Q: What does PBEsol ΔSCF on r2SCAN+rVV10 geometries give for a surface O atom (bonded to Si, and to Mo of the adsorbate; 0.4 Å below the adsorbate-free surface's top heavy atom) beside the adsorbed product of the step O-H* + Mo(NMe2)4 → O-Mo(NMe2)3* + HNMe2 on (101)-oriented α-cristobalite SiO2 with a single-silanol surface concentration of 4.9 × 10¹⁴ cm⁻² (coverage = 0.61/nm2) (remark: its lab check passed, but had no case like this; the product may have lower forms)?
A: The O 1s core-level binding energy (CLBE, from the surface's pre-adsorption vacuum level, aligned to one measured peak) is 536.48 eV and the O 1s binding energy shift relative to the substrate peak is -1.46 eV.

Q: What does HSE06 ΔSCF on r2SCAN+rVV10 geometries give for an O atom (bonded to C, and to Al of the surface; O-C 1.17 Å, O-surface Al 2.05 Å; one of 2 alike) of intact adsorbed dicobalt hexacarbonyl tert-butylacetylene on clean α-Al2O3(0001) (coverage = 0.73/nm2) (remark: its lab check passed, but had no case like this; a bond of the surface opens; less sure, as electrons probably drifted into a level that the hole pulls down)?
A: The O 1s core-level binding energy (CLBE, from the surface's pre-adsorption vacuum level, aligned to one measured peak) is 539.67 eV and the O 1s binding energy shift relative to the substrate peak is 4.43 eV.

Task: estimate the HSE06 ΔSCF on r2SCAN+rVV10 geometries result for a surface O atom (bonded to 2 Ti, and to Hf of the adsorbate; 1.4 Å below the adsorbate-free surface's top heavy atom; one of 2 alike) beside intact adsorbed HfF4 on hydroxylated anatase TiO2(001), with 4.7 terminal OH per nm² (coverage 0.78 per nm²) (remark: its lab check passed, but had no case like this; the real surface's full reconstruction is left out).
Answer: O 1s core-level binding energy (CLBE, from the surface's pre-adsorption vacuum level, aligned to one measured peak) 535.59 eV and O 1s binding energy shift relative to the substrate peak -0.16 eV

Task: estimate the PBEsol ΔSCF on r2SCAN+rVV10 geometries result for a surface O atom (bonded to 3 Hf, and to V of the adsorbate; 1.3 Å below the adsorbate-free surface's top heavy atom) beside the adsorbed product of the step O-H* + VOCl3 → O-VOCl2* + HCl on (-111)-oriented monoclinic HfO2 after surface hydroxylation (2.3 × 10¹⁴ terminal and 2.3 × 10¹⁴ bridging OH groups/cm²) (coverage = 0.76/nm2) (remark: its lab check passed, but had no case like this; the product may have lower forms).
Answer: O 1s core-level binding energy (CLBE, from the surface's pre-adsorption vacuum level, aligned to one measured peak) 535.49 eV and O 1s binding energy shift relative to the substrate peak 0.14 eV

Q: What does PBEsol ΔSCF on r2SCAN+rVV10 geometries give for a surface O atom (bonded to 3 Zn; 2.7 Å below the adsorbate-free surface's top heavy atom) beside intact adsorbed acetylacetone (enol) on fluorinated wurtzite ZnO(10-10) slab, 11.9 F per nm² (coverage = 0.75/nm2) (remark: its lab check passed, but had no case like this; the surface is metastable, as it has a lower form; at best metastable, as a reacted form is lower; a bond of the surface opens)?
A: The O 1s core-level binding energy (CLBE, from the surface's pre-adsorption vacuum level, aligned to one measured peak) is 536.61 eV and the O 1s binding energy shift relative to the substrate peak is -0.59 eV.

Task: estimate the r2SCAN ΔSCF on r2SCAN+rVV10 geometries result for a surface O atom (bonded to H and 2 La, and to Zr of the adsorbate; 0.2 Å above the adsorbate-free surface's top heavy atom) beside the adsorbed product of the step O-Zr(NEtMe)3* + H2O → O-Zr(NEtMe)2(OH)* + HNEtMe (earlier: Zr(NEtMe)4 binds at O-H and loses NEtMe as HNEtMe) on hydroxylated hexagonal La2O3(0001) surface at a coverage of 10.0 OH nm⁻² (coverage = 0.83/nm2) (remark: its lab check passed, but had no case like this; one of several forms of this termination; the surface is metastable, as it has a lower form; the product may have lower forms; a little less sure, as it converged slowly).
Answer: O 1s core-level binding energy (CLBE, from the surface's pre-adsorption vacuum level, aligned to one measured peak) 534.93 eV